harmonic transition-state theory on RPBE//rev-vdW-DF2 gives the reaction Ti(N(CH3)2)2(C2H5)Cl* + H* → Ti(N(CH3)2)2Cl* + C2H6* on Al-terminated γ-TiAl(110) a log10(kf/s⁻¹) at 200 °C, per site at unit coverages of 4.3, a log10(kf/s⁻¹) at 300 °C, per site at unit coverages of 6.0, a log10(kf/s⁻¹) at 400 °C, per site at unit coverages of 7.2 and a log10 of the backward rate constant in site⁻¹ s⁻¹ at 300 °C and unit coverages of -6.3. r²SCAN+rVV10 gives single Sb atom on freestanding pristine monolayer 1H-MoS₂ (at the top of the penetration barrier) an energy penalty for distorting the sheet of 8.70 eV.